First-principles data

Calculations on YAu3(NO2)4(NO3)16(011) (P-1) with r²SCAN+rVV10 (remark: may be polar) yield a surface energy of 0.3 J m⁻².